First-principles data

Al1 In2 O6 Sc1 [R3, no. 146], neutral In on the Al site, 40-site supercell | GGA-PBEsol | average outward displacement of the defect's nearest neighbors 0.171 Å | largest host-atom relaxation distance 0.205 Å
zinc-blende magnesium telluride(1 1 0) slab, d_slab = 11.5 Å | GGA-PBE | EA 3.32 eV